Computed values

Task: estimate the HSE06 with spin-orbit coupling result for tetragonal CuInSnGeAs₄ (I-4).
Answer: calculated energy gap 0.0 eV

Task: estimate the hybrid DFT (HSE06) result for BaZr(BO3)2 (R-3c).
Answer: calculated energy gap 6.0 eV